First-principles data

rutile TiO2, (100) film at -0.5% biaxial strain, space group Pnnm, the ideal rutile cell's axes by DFT-LDA (remark: the same calculation in PBEsol on the r2SCAN+rVV10 structure missed its lab check) -> electronic contribution to the permittivity along a 7.45, ε∞ along b 7.36, c-axis electronic dielectric constant 8.85
rutile TiO2 with 2 Ti replaced by Al and 1 oxygen vacancy in a supercell of 16 formula units, (101) film, biaxial strain ε = +2%, minimum-energy configuration among those sampled, P1, ideal rutile coordinate system by PBEsol on r2SCAN+rVV10 geometries (remark: this method missed its lab check; the rutile cell can't hold a distortion that may lower it; for one orientation of the dopants) -> electronic contribution to the permittivity along a 6.01, ε∞ along b 6.05, c-axis electronic dielectric constant 7.52
(001) rs-MgO/rs-BeO SL, alternating 1 and 1 cation layers, zero stress, space group P21, pseudocubic axes with a ≤ b by GGA-PBEsol (remark: the same calculation in PBEsol on the r2SCAN+rVV10 structure missed its lab check; the rock-salt cell is probably only metastable) -> electronic contribution to the permittivity along a 3.08, ε∞ along b 3.02, c-axis electronic dielectric constant 3.11
rutile TiO2 with 1 Ti replaced by Pb and 1 oxygen vacancy in a supercell of 16 formula units, lowest-energy configuration found, relaxed to zero stress, space group Cm, parent rutile axes with a ≤ b by PBEsol on r2SCAN+rVV10 geometries (remark: this method missed its lab check; the rutile cell is partly reconstructed; the rutile cell can't hold a distortion that may lower it) -> electronic contribution to the permittivity along a 6.91, ε∞ along b 6.91, c-axis electronic dielectric constant 8.15
rutile TiO2 with 2 Zr for Ti in 8 formula units, one quasi-random cell, stress-free, space group P1, the ideal rutile cell's axes a ≤ b by GGA-PBEsol (remark: the same calculation in PBEsol on the r2SCAN+rVV10 structure missed its lab check) -> electronic contribution to the permittivity along a 6.37, ε∞ along b 6.38, c-axis electronic dielectric constant 7.58
anatase polymorph of TiO2 with 4 Al and 4 Ta incorporated substitutionally at Ti sites for every 8 formula units, lowest-energy configuration in the search, zero-stress geometry, symmetry P2/c, a ≤ b along the parent anatase axes by PBEsol on r2SCAN+rVV10 geometries (remark: this method missed its lab check) -> electronic contribution to the permittivity along a 4.05, ε∞ along b 4.05, c-axis electronic dielectric constant 4.18
rutile TiO2 supercell (8 formula units) with 1 Ce substituting for Ti, stress-free, space group Cm, the ideal rutile cell's axes a ≤ b by PBEsol on r2SCAN+rVV10 geometries (remark: this method missed its lab check; its symmetry isn't settled) -> electronic contribution to the permittivity along a 6.70, ε∞ along b 6.70, c-axis electronic dielectric constant 8.09
rutile TiO2 with 1 Hf for Ti in 8 formula units, (110) film at 0% biaxial strain, space group C2/m, the ideal rutile cell's axes a ≤ b by PBEsol on r2SCAN+rVV10 geometries (remark: this method missed its lab check; for one orientation of the dopants) -> electronic contribution to the permittivity along a 6.80, ε∞ along b 6.80, c-axis electronic dielectric constant 8.11
perovskite polymorph of KNbO3, (001)-oriented film under 0% biaxial strain, space group R3m, pseudocubic setting with a ≤ b by r2SCAN+rVV10 (remark: not checked against measurements; from finite fields, so perhaps 2-3% low) -> electronic contribution to the permittivity along a 4.97, ε∞ along b 4.97, c-axis electronic dielectric constant 4.93
anatase polymorph of TiO2 with 2 La and 1 W incorporated substitutionally at Ti sites for every 8 formula units, lowest-energy config. found, stress σ = 0, s.g. P1, ideal anatase axes a ≤ b by PBEsol on r2SCAN+rVV10 geometries (remark: this method missed its lab check; the anatase cell is probably only metastable; the anatase cell is partly reconstructed) -> electronic contribution to the permittivity along a 5.28, ε∞ along b 5.48, c-axis electronic dielectric constant 4.89
Ruddlesden-Popper Sr2TiO4 with 1 Ca for Sr in 4 formula units, stress-free, space group Cm, the ideal Ruddlesden-Popper cell's axes a ≤ b by GGA-PBEsol (remark: the same calculation in PBEsol on the r2SCAN+rVV10 structure missed its lab check) -> electronic contribution to the permittivity along a 5.13, ε∞ along b 5.12, c-axis electronic dielectric constant 4.83
perovskite-phase SrTiO3 with 1 scandium and 1 niobium co-substituted for titanium in every 8 formula units, most stable configuration found, fully relaxed, P1 symmetry, pseudocubic a ≤ b ≤ c by GGA-PBEsol (remark: the same calculation in PBEsol on the r2SCAN+rVV10 structure missed its lab check; functionals give different space groups) -> electronic contribution to the permittivity along a 5.84, ε∞ along b 5.82, c-axis electronic dielectric constant 5.64
rutile TiO2 with 2 Ti replaced by Sc and 1 oxygen vacancy in a supercell of 8 formula units, lowest-energy atomic arrangement found, Imm2 after optimization at zero stress, referred to ideal rutile axes a ≤ b by GGA-PBEsol (remark: the same calculation in PBEsol on the r2SCAN+rVV10 structure missed its lab check) -> electronic contribution to the permittivity along a 5.72, ε∞ along b 5.72, c-axis electronic dielectric constant 6.42
anatase-phase TiO2 with 2 Ti replaced by La and 2 O replaced by F in a cell of 8 formula units, lowest-energy configuration in the search, zero-stress geometry, symmetry P-1, a ≤ b along the parent anatase axes by PBEsol on r2SCAN+rVV10 geometries (remark: this method missed its lab check; the anatase cell is partly reconstructed) -> electronic contribution to the permittivity along a 5.08, ε∞ along b 5.61, c-axis electronic dielectric constant 5.38
perovskite polymorph of SrHfO3, (001)-oriented film under -2% biaxial strain, space group P21/m, pseudocubic setting with a ≤ b by PBEsol on r2SCAN+rVV10 geometries (remark: this method missed its lab check) -> electronic contribution to the permittivity along a 4.42, ε∞ along b 4.43, c-axis electronic dielectric constant 4.49
perovskite-phase SrHfO3 with 1 gallium and 1 tantalum co-substituted for hafnium in every 8 formula units, most stable configuration found, fully relaxed, P-1 symmetry, pseudocubic a ≤ b ≤ c by DFT-LDA (remark: the same calculation in PBEsol on the r2SCAN+rVV10 structure missed its lab check) -> electronic contribution to the permittivity along a 4.52, ε∞ along b 4.53, c-axis electronic dielectric constant 4.50